Calculations on a pair of neutral P and Se atoms in vacuum (lowest electronic state found, positive when Se carries the partial positive charge) with scalar-relativistic r2SCAN yield a dipole moment (1.8 Å apart) of 0.34 D and a dipole moment (2 Å apart) of -0.06 D.
With scalar-relativistic r2SCAN, we obtain for a pair of neutral Fe and Ir atoms in vacuum (lowest electronic state found, positive when Ir carries the partial positive charge) a dipole moment (0.3 Å apart) of -1.26 D, a dipole moment (0.35 Å apart) of -1.30 D, a dipole moment (0.4 Å apart) of 0.77 D, a dipole moment (0.45 Å apart) of 1.43 D, a dipole moment (0.5 Å apart) of 2.42 D and a dipole moment (0.6 Å apart) of 2.22 D.
With scalar-relativistic r2SCAN, we obtain for an isolated pair of neutral Fe and Se atoms (lowest electronic state found, positive if the Se end is positive) a dipole moment (2 Å apart) of -4.26 D.
Calculations on gaseous Co(tBu-dad)2 (tBu-dad: 1,4-di-tert-butyl-1,4-diazabutadiene) with PBE0-D3(BJ) yield a dipole moment of 0.00 D, a HOMO energy of -4.43 eV, a theoretical HOMO-LUMO gap of 2.96 eV, a zero-point energy of 1515.6 kJ/mol, a standard entropy at 298 K of 783 J/(mol K) and a harmonic wavenumber of the strongest infrared band of 1254 cm-1.